Simulation summary

- yttrium-doped wurtzite Al$_{0.67}$Sc$_{0.33}$N (8.33% of cation sites), (0001) film, biaxial strain ε = +1%, one quasi-random cation arrangement in an Al$_{28}$Sc$_{16}$Y$_4$N$_{48}$ cell: DFT-r2SCAN (remark: not checked against measurements) a lattice parameter 3.362 Å, lattice parameter c 4.974 Å
- gaseous PtI4⁻, doublet, anion of: platinum tetraiodide: ωB97X-D3(BJ) energy of zero-point vibrations 0.069 eV, lowest harmonic wavenumber ν̃_min 27 cm^-1, highest harmonic frequency 227 cm^-1
- clean Si(001)-(2×1), reaction BH3(g) → BH2* + H* (dissociative adsorption; BH2 goes to the Sb atom and H to the Si atom) at the two atoms of one dimer (bare Si and bare Sb), in-plane supercell area 2.36 nm²: r2SCAN+rVV10 (remark: this method missed its lab check on barriers; a higher saddle may lie on the way; the adsorbed state is at another site) activation barrier from the adsorbed state 1.61 eV
- β-Ga2O3 [C2/m], interstitial O next to interstitial O, charge -1, spin 1/2, about Ci symmetry, nucleus: Ga with 6 O at 1.94 to 2.11 Å, 4.26 Å from the atom with the most spin, mean of 2 alike: PBEsol on HSE06 geometries (remark: this charge is never the stable one; the isotropic part lacks core polarization) isotropic hyperfine parameter a(⁶⁹Ga) 11.4 MHz, ⁶⁹Ga anisotropic hyperfine parameter b (A∥ = a + 2b) 1.98 MHz
- Li$_3$Pb [Fm-3m], structure optimized with r2SCAN: r2SCAN + SOC product of bulk resistivity and electron mean free path, ρ₀λ, for constant mean free path 15.9 ×10⁻¹⁶ Ω m²
- diamond-structure Ge (Fd-3m) in which Al replaces 0.463% of the atoms (N_Al = 2.0×10²⁰ cm⁻³), periodic charge-neutral doping, pristine r2SCAN lattice constants, SOC not included, using the L-valley conduction band edge: TASK on r2SCAN geometries (remark: the same calculation in HSE06 missed its lab check) shift of the absorption onset to higher energy on adding as many holes to the rigid bands of the undoped host 0.332 eV, optical effective mass of the undoped host at the same hole concentration in the rigid-band approximation 0.238 m_e, unscreened plasmon energy of the undoped host at matched hole density in the rigid-band approximation (RBA) 1.08 eV
- clean p(2×2) Ge(100) with tilted (buckled) surface dimers and adsorbed CH$_2$, non-dissociative adsorption, θ = 0.78 nm⁻²: r2SCAN+rVV10 (remark: at best metastable, as a reacted form is lower in r2SCAN+rVV10) total Bader charge summed over the adsorbate atoms, net of nuclear charge -0.68 e, vacuum level shift upon adsorption -0.07 eV, adsorbate magnetic moment, Hirshfeld spin analysis, magnitude 0.00 μB
- cubic In$_2$O$_3$, Sn$_{In}$, indium site of S$_6$ point symmetry, charge q = +1, scattering from mobile carriers omitted, [defect] = 1 × 10²⁶ m⁻³: PBEsol (partly with r2SCAN force constants) + T-matrix and Boltzmann transport (remark: the same calculation in r2SCAN missed its lab check on dopants that give free carriers; the defect's scattering is probably a little low) lattice contribution to the thermal conductivity at 200 K 21.7 W/(m·K), lattice contribution to the thermal conductivity at 400 K 9.11 W/(m·K), lattice contribution to the thermal conductivity at 600 K 6.03 W/(m·K)
- Rh [Fm-3m], freestanding (111) thin film (t = 1.76 nm), slab of 8 atomic layers, ordered F adlayer (8 atoms/nm²) on the top surface: DFT-r2SCAN (remark: this method missed its lab check on elements' work functions) WF (avg. of top and bottom faces) 5.99 eV
- amorphous In-Ga-Zn oxide (In:Ga:Zn = 2:1:1), O atom (bonded to 3 In and 1 Ga; 2.56 Å from the defect) at an O vacancy (charge 0; the missing O was bonded to 2 In, 1 Ga and 1 Zn; nearest metals Zn at 1.4 Å, In at 2.3 Å, In at 2.4 Å, Ga at 2.4 Å and Zn at 3.5 Å): LAK on r2SCAN geometries (remark: such values missed their lab check; a learned potential made the glass; it may ionize in a larger cell) oxygen-17 quadrupolar coupling C_Q 3.66 MHz
- bare Ru(0001) surface, reaction [C6H17N2Si]* + Hf(NEtMe)4 → NEtMe* + [C6H17N2Si]Hf(NEtMe)3* (Hf(NEtMe)4 = tetrakis(ethylmethylamido)hafnium) at a full inhibitor layer of bis(dimethylamino)dimethylsilane (bound by SiMe2(NMe2)2 → SiC6H17N2* + ½ H2; 1.9 per nm²), at a gas pressure of 10 Pa, in a 1.57 nm² simulation cell: transition-state theory on rev-vdW-DF2//r2SCAN+rVV10 (remark: not checked against measurements; from a constrained structure, not a true saddle; the final products' energy is unknown; with estimated vibrations) log10 of net reaction events per site per second at 150 °C, disregarding competing reactions -38.1, log10 of net reaction events per site per second at 250 °C, disregarding competing reactions -32.2, log10 of net reaction events per site per second at 350 °C, disregarding competing reactions -28.1
- one Sb atom on free-standing pristine monolayer 1T-PtSe2: RPBE on r2SCAN+rVV10 geometries (remark: the same calculation in r2SCAN+rVV10 missed its lab check; may not be converged) transition-state energy relative to the isolated atom, for passage through the sheet 1.46 eV